Mg3Y2 (P4/mmm) by HSEsol → calculated band-gap energy 0.00 eV
(100)-oriented Si₂C surface (I4̄m2), 9.7 Å thick film by r²SCAN+rVV10 (remark: doubtful: the k-mesh, or the interpolation on it, may be too coarse) → WF 4.63 eV
TiCu2Al (Fm-3m), Nb substituting for Cu, 1 in 16 by DFT (r2SCAN) → ΔE_sub 1.27 eV
(010)-oriented BaAgSbSe₃ surface (P2₁/m), 4.2 Å thick film by DFT (PBEsol) → electron affinity χ 3.06 eV